Simulation summary

With PBE0+SOC, we obtain for Be2Zn4TeSe5 [Cm] an enthalpy of mixing ΔH_mix from the P3m1 end members BeZn₂Te₃ and BeZn₂Se₃ of 32.65 meV atom⁻¹.